First-principles data

Na3SbCo2O6 (010) surface [#12], 4.5 Å film by HSE (remark: doubtful: the result may owe much to the strain of another method's geometry) -> computed E_gap 3.01 eV
titanium oxide (Ti5O2) [#15], (001)-oriented surface, 13.4 Å film by HSE -> computed E_gap 0.00 eV
LaPtPdAl2 intermetallic [#129], (100)-oriented surface, 8.7 Å film by HSE -> computed E_gap 0.00 eV
zirconium iron silicide (ZrFe4Si2) [#136] by HSE -> computed E_gap 0.00 eV
Ti3Ru intermetallic [#123] by HSE03 -> computed E_gap 0.00 eV
SmCo2B2 [I4/mmm] by HSE -> computed E_gap 0.00 eV
YSeO3F [#14] by r²SCAN -> computed E_gap 4.85 eV
hafnium nitride (Hf3N) [#167], (11-20)-oriented surface, 11.0 Å film by GGA-PBEsol -> computed E_gap 0.00 eV
V3Cu2 intermetallic [#139], (001)-oriented surface, 6.9 Å film by HSE -> computed E_gap 0.00 eV
MoNiCu intermetallic [#187], (11-20)-oriented surface, 8.2 Å film by r²SCAN -> computed E_gap 0.00 eV
SrAgZn2In [Imm2] by HSE -> computed E_gap 0.00 eV
Mo2RuTe4 [P-1], (001) surface, 14.1 Å film by LAK -> computed E_gap 0.25 eV
CuO2Br, slab model of the (11-20) surface, about 9 Å thick (on the ordered crystal's own axes) by HSE -> computed E_gap 0.00 eV
LaFe2Si, (11-20) film, about 8 Å thick (on the ordered crystal's own axes) by HSE -> computed E_gap 0.00 eV
Mg2GeSiN4 (010) surface [#31], 11.4 Å film by GGA-PBEsol -> computed E_gap 1.94 eV
Nb5Cr4Fe intermetallic [#123], (110)-oriented surface, 4.3 Å film by HSE -> computed E_gap 0.00 eV
Y2Ga3Al3 [R-3m] by HSE -> computed E_gap 0.00 eV
Ni4InSb [Cmcm] by vdW-DF-C09 -> computed E_gap 0.00 eV
barium magnesium arsenide (BaMg2As2) [#139], (100)-oriented surface, 12.9 Å film by HSE -> computed E_gap 0.94 eV
tin zirconium oxide (SnZrO3) [#148], two-dimensional (2D) nanosheet, 2 layers by HSE -> computed E_gap 3.25 eV
HfZr2Se2Te4 [#8], two-dimensional (2D) nanosheet, 1 layer by r2SCAN+D3(BJ) (remark: doubtful: the gap is so narrow that the bands may be crossed or inverted) -> computed E_gap 0.05 eV
barium manganese iridium arsenide (BaMnIrAs2) [#119], (100)-oriented surface, 7.9 Å film by GGA-PBEsol (remark: not the ground state) -> computed E_gap 0.00 eV
copper selenide (Cu8Se) [#139], (100)-oriented surface, 3.9 Å film by HSE -> computed E_gap 0.00 eV
Fe5Pt2PdNi2 [Pmmm], (110) surface, 8.5 Å film by HSE -> computed E_gap 0.00 eV
Ba2H2BrCl3 [#6] by HSE -> computed E_gap 6.29 eV
VFe5Pd2 [I4/mmm] by GGA-PBEsol (remark: doubtful) -> computed E_gap 0.00 eV
FeTeO3F (001) surface [#14], 18.5 Å film by HSE (remark: not the ground state) -> computed E_gap 2.62 eV
La3Rh2PtSn3 intermetallic [#189], (10-10)-oriented surface, 12.9 Å film by r²SCAN -> computed E_gap 0.00 eV
La8AgGa2 intermetallic [#12], (100)-oriented surface, 18.1 Å film by mBEEF -> computed E_gap 0.00 eV
vacancy-ordered double perovskite rubidium hexabromopalladate(IV), (110)-oriented surface, 14.6 Å film by HSE -> computed E_gap 1.70 eV
ZnGa2Po3Te [#8] by HSE -> computed E_gap 0.48 eV
KTiS2 [R3m], (11-20) surface, 3.5 Å film by TM (remark: doubtful: the cell's symmetry or starting geometry may have kept it from a lower structure) -> computed E_gap 0.00 eV